{"formula": "alpha-LiH2N", "sg": "#82", "case": "C(N), 25% C", "xc": "LDA", "net spin magnetization integrated over the cell [μB]": 1, "largest on-site spin moment [μB]": 0.389}